First-principles data

Calculations on an O atom (bonded to 2 In and 2 Ga; 3.91 Å from the defect) at interstitial H (charge +1; as a hydroxyl; nearest metals Ga at 2.3 Å, Ga at 2.4 Å, Ga at 2.7 Å, Ga at 3.0 Å and Ga at 3.0 Å) in amorphous In-Ga-Zn oxide (In:Ga:Zn = 1:4:1) with LAK on r2SCAN geometries (remark: such values missed their lab check; a learned potential made the glass) yield a ¹⁷O quadrupolar coupling constant C_Q of 3.94 MHz.
With DFT-r2SCAN, we obtain for an O atom (bonded to 3 In; to 3 In and 1 Zn without the defect; 3.60 Å from the defect) at two interstitial H from a split H2 (charge 0; as one H on metal and a hydroxyl; the metals nearest to either H are Zn at 1.6 Å, Zn at 2.4 Å, In at 2.5 Å, Zn at 2.6 Å and In at 2.7 Å) in amorphous In-Zn oxide (In:Zn = 2:1) (remark: such values missed their lab check; a learned potential made the glass; the sign means little, as η is near 1) a ¹⁷O quadrupolar coupling constant C_Q of -3.63 MHz and a η (EFG) of 0.96.
Calculations on an O atom (bonded to 2 In and 1 Ga; 2.83 Å from the defect) at an O vacancy (charge 0; the missing O was bonded to 1 In and 2 Ga; nearest metals In at 1.8 Å, Ga at 1.8 Å, Ga at 2.7 Å, Ga at 3.0 Å and In at 3.6 Å) in a-InGaO (In:Ga = 2:1) with HSE06 on r2SCAN geometries (remark: such values missed their lab check; a learned potential made the glass; the structure isn't a minimum in HSE06; it may ionize in a larger cell) yield a ¹⁷O quadrupolar coupling constant C_Q of 5.61 MHz.
Calculations on an O atom (bonded to 2 In and 2 Zn; 2.83 Å from the defect) at interstitial H (charge -1; as H on metal; nearest metals Zn at 1.7 Å, Zn at 1.7 Å, Zn at 2.5 Å, Zn at 2.7 Å and In at 3.0 Å) in amorphous 2:1:3 indium-gallium-zinc oxide with HSE06 on r2SCAN geometries (remark: such values missed their lab check; a learned potential made the glass; usually not the lowest form at this charge; includes a lasting rearrangement of the glass; the sign means little, as η is near 1) yield a ¹⁷O quadrupolar coupling constant C_Q of 2.54 MHz.
Calculations on an O atom (bonded to 3 Ga; 2.48 Å from the defect) at interstitial H (charge -1; as a hydroxyl; nearest metals Ga at 2.3 Å, Ga at 2.6 Å, Zn at 2.6 Å, Ga at 2.7 Å and In at 2.9 Å) in amorphous In-Ga-Zn oxide (In:Ga:Zn = 3:2:1) with DFT-r2SCAN (remark: such values missed their lab check; a learned potential made the glass; it may ionize in a larger cell; metals trap two of the electrons, and in HSE06 such forms are almost never as stable as charge +1) yield a ¹⁷O quadrupolar coupling constant C_Q of 5.48 MHz and a η (EFG) of 0.13.
Calculations on an O atom (bonded to 3 In; 2.84 Å from the defect) at an O vacancy (charge 0; the missing O was bonded to 4 In; nearest metals In at 1.5 Å, In at 2.2 Å, In at 2.2 Å, In at 2.5 Å and In at 3.7 Å) in amorphous In-Ga oxide (In:Ga = 3:1) with HSE06 on r2SCAN geometries (remark: such values missed their lab check; a learned potential made the glass) yield a ¹⁷O quadrupolar coupling constant C_Q of 5.36 MHz.
Calculations on an O atom (bonded to 2 Ga and 2 Zn; 3.72 Å from the defect) at interstitial H (charge +1; as a hydroxyl; nearest metals Ga at 2.4 Å, Zn at 2.4 Å, Ga at 3.0 Å, Zn at 3.1 Å and Zn at 3.5 Å) in a-GaZnO (Ga:Zn = 1:1) with HSE06 on r2SCAN geometries (remark: such values missed their lab check; a learned potential made the glass; the sign means little, as η is near 1) yield a ¹⁷O quadrupolar coupling constant C_Q of -3.41 MHz.
With LAK on r2SCAN geometries, we obtain for an O atom (bonded to 3 In and 1 Zn; 2.99 Å from the defect) at an O vacancy with one H 4.1 Å away (charge -1; as H on metal; the missing O was bonded to 2 In and 2 Zn; the metals nearest to the vacant site are Zn at 1.6 Å, In at 1.8 Å, In at 2.5 Å, In at 3.1 Å and Zn at 3.3 Å) in a-InZnO (In:Zn = 1:1) (remark: such values missed their lab check; a learned potential made the glass; metals trap two of the electrons, and in HSE06 such forms are almost never as stable as charge +1) a ¹⁷O quadrupolar coupling constant C_Q of -2.47 MHz.
With DFT-r2SCAN, we obtain for an O atom (bonded to 1 Ga and 3 Zn; 3.09 Å from the defect) at an O vacancy holding two H (charge 0; as two H on metals; the missing O was bonded to 4 Zn; nearest metals Zn at 2.0 Å, Zn at 2.1 Å, Zn at 2.4 Å, Zn at 2.8 Å and Zn at 2.9 Å) in amorphous Ga-Zn oxide (Ga:Zn = 1:5) (remark: such values missed their lab check; a learned potential made the glass; includes a lasting rearrangement of the glass) a ¹⁷O quadrupolar coupling constant C_Q of 4.14 MHz and a η (EFG) of 0.67.
With r2SCAN with semicore states, we obtain for an O atom (bonded to 3 Ga at 1.82 to 2.19 Å) in a-GaZnO (Ga:Zn = 5:1) (quenched structure 6, no defects) (remark: such values missed their lab check; a learned potential made the glass) a ¹⁷O quadrupolar coupling constant C_Q of 3.95 MHz.
With HSE06 on r2SCAN geometries, we obtain for an O atom (bonded to 1 Ga and 2 Zn; 2.92 Å from the defect) at an O vacancy holding one H (charge +1; as H on metal; the missing O was bonded to 1 Ga and 2 Zn; nearest metals Ga at 1.8 Å, Zn at 1.9 Å, Zn at 2.6 Å, Zn at 3.4 Å and Ga at 3.4 Å) in a-GaZnO (Ga:Zn = 1:2) (remark: such values missed their lab check; a learned potential made the glass) a ¹⁷O quadrupolar coupling constant C_Q of 5.48 MHz.
Calculations on an O atom (bonded to 2 In and 1 Ga; 3.01 Å from the defect) at interstitial H (charge -1; as a hydroxyl; nearest metals Ga at 2.5 Å, In at 2.7 Å, Ga at 2.9 Å, In at 2.9 Å and Ga at 3.1 Å) in amorphous In-Ga-Zn oxide (In:Ga:Zn = 2:3:1) with LAK on r2SCAN geometries (remark: such values missed their lab check; a learned potential made the glass; metals trap two of the electrons, and in HSE06 such forms are almost never as stable as charge +1; the sign means little, as η is near 1) yield a ¹⁷O quadrupolar coupling constant C_Q of -4.02 MHz.
With HSE06 on r2SCAN geometries, we obtain for an O atom (bonded to 1 In and 2 Ga; 3.50 Å from the defect) at interstitial H (charge -1; as H on metal; nearest metals Ga at 1.5 Å, Ga at 3.0 Å, Ga at 3.0 Å, Ga at 3.2 Å and Ga at 3.3 Å) in a-InGaO (In:Ga = 1:5) (remark: such values missed their lab check; a learned potential made the glass; usually not the lowest form at this charge) a ¹⁷O quadrupolar coupling constant C_Q of 6.20 MHz.
Calculations on an O atom (bonded to 2 Ga and 1 Zn; 2.53 Å from the defect) at an O vacancy holding one H (charge -1; as H on metal; the missing O was bonded to 2 Ga and 1 Zn; nearest metals Zn at 1.8 Å, Ga at 1.8 Å, Ga at 2.4 Å, Ga at 3.0 Å and Ga at 3.2 Å) in a-GaZnO (Ga:Zn = 2:1) with HSE06 on r2SCAN geometries (remark: such values missed their lab check; a learned potential made the glass; it may ionize in a larger cell; metals trap two of the electrons) yield a ¹⁷O quadrupolar coupling constant C_Q of 5.47 MHz.
Calculations on an O atom (bonded to 2 Ga and 1 Zn at 1.83 to 1.94 Å) in amorphous 1:2:1 indium-gallium-zinc oxide (quenched structure 8, no defects) with LAK on r2SCAN geometries (remark: such values missed their lab check; a learned potential made the glass) yield a ¹⁷O quadrupolar coupling constant C_Q of 4.82 MHz.
With LAK on r2SCAN geometries, we obtain for an O atom (bonded to 4 Zn at 1.89 to 2.08 Å) in a-InZnO (In:Zn = 1:3) (quenched structure 5, no defects) (remark: such values missed their lab check; a learned potential made the glass) a ¹⁷O quadrupolar coupling constant C_Q of 2.30 MHz.
With LAK on r2SCAN geometries, we obtain for an O atom (bonded to 2 In, 1 Ga and 1 Zn; 3.04 Å from the defect) at an O vacancy (charge 0; the missing O was bonded to 1 In and 2 Ga; nearest metals In at 1.4 Å, Ga at 1.8 Å, Ga at 2.3 Å, In at 3.5 Å and In at 3.5 Å) in amorphous 3:1:1 indium-gallium-zinc oxide (remark: such values missed their lab check; a learned potential made the glass; it may ionize in a larger cell) a ¹⁷O quadrupolar coupling constant C_Q of -2.22 MHz.
With LAK on r2SCAN geometries, we obtain for an O atom (bonded to 1 In, 1 Ga and 1 Zn at 1.80 to 2.07 Å) in amorphous 5:1:6 indium-gallium-zinc oxide (quenched structure 7, no defects) (remark: such values missed their lab check; a learned potential made the glass) a ¹⁷O quadrupolar coupling constant C_Q of 4.58 MHz.
With LAK on r2SCAN geometries, we obtain for an O atom (bonded to 3 Ga; 2.93 Å from the defect) at an O vacancy holding two H (charge 0; as two H on metals; the missing O was bonded to 3 Ga; nearest metals Ga at 1.9 Å, Ga at 2.2 Å, Ga at 2.6 Å, Ga at 2.7 Å and Ga at 2.9 Å) in glassy Ga2O3 (remark: such values missed their lab check; a learned potential made the glass) a ¹⁷O quadrupolar coupling constant C_Q of 4.54 MHz.
With DFT-r2SCAN, we obtain for an O atom (bonded to 3 In and 1 Zn; 3.34 Å from the defect) at an O vacancy (charge +2; the missing O was bonded to 2 In and 2 Zn; nearest metals Zn at 2.3 Å, In at 2.4 Å, In at 2.4 Å, Zn at 2.7 Å and In at 3.8 Å) in a-InZnO (In:Zn = 5:1) (remark: such values missed their lab check; a learned potential made the glass) a ¹⁷O quadrupolar coupling constant C_Q of -1.82 MHz and a η (EFG) of 0.36.
With HSE06 on r2SCAN geometries, we obtain for an O atom (bonded to 1 In and 2 Ga; 2.83 Å from the defect) at interstitial H (charge -1; as H on metal; nearest metals Ga at 1.7 Å, In at 2.1 Å, Ga at 2.5 Å, Ga at 3.1 Å and Ga at 3.4 Å) in a-InGaO (In:Ga = 1:2) (remark: such values missed their lab check; a learned potential made the glass; usually not the lowest form at this charge) a ¹⁷O quadrupolar coupling constant C_Q of 4.18 MHz.
Calculations on an O atom (bonded to 1 In, 1 Ga and 1 Zn; 3.28 Å from the defect) at an O vacancy holding two H (charge 0; as two H on metals; the missing O was bonded to 2 In, 1 Ga and 1 Zn; nearest metals In at 2.0 Å, Ga at 2.3 Å, Zn at 2.6 Å, In at 2.6 Å and Zn at 3.5 Å) in a-InGaZnO4 at a low density of 4.75 g/cm³ with DFT-r2SCAN (remark: such values missed their lab check; a learned potential made the glass; includes a lasting rearrangement of the glass) yield a ¹⁷O quadrupolar coupling constant C_Q of 5.71 MHz and a η (EFG) of 0.23.
With HSE06 on r2SCAN geometries, we obtain for an O atom (bonded to 3 In and 1 Ga; 2.33 Å from the defect) at an O vacancy holding one H (charge -1; as H on metal; the missing O was bonded to 3 In and 1 Ga; nearest metals Ga at 1.7 Å, In at 2.0 Å, In at 2.4 Å, In at 2.7 Å and In at 2.9 Å) in a-InGaO (In:Ga = 1:1) (remark: such values missed their lab check; a learned potential made the glass; the structure isn't a minimum in HSE06; it may ionize in a larger cell; metals trap two of the electrons, and in HSE06 such forms are almost never as stable as charge +1) a ¹⁷O quadrupolar coupling constant C_Q of -1.70 MHz.
Calculations on an O atom (bonded to 3 Zn; 2.63 Å from the defect) at an O vacancy (charge 0; the missing O was bonded to 3 Zn; nearest metals Zn at 1.5 Å, Zn at 1.7 Å, Zn at 1.7 Å, Zn at 2.9 Å and Zn at 3.2 Å) in a-InZnO (In:Zn = 1:2) with HSE06 on r2SCAN geometries (remark: such values missed their lab check; a learned potential made the glass) yield a ¹⁷O quadrupolar coupling constant C_Q of 4.91 MHz.